With PBE, we obtain for CuSn3O4 (space group P4/mmm, tetragonal) (constrained to the CdSn3O4 lattice) a magnetic moment per atom of 0.05 μB per atom.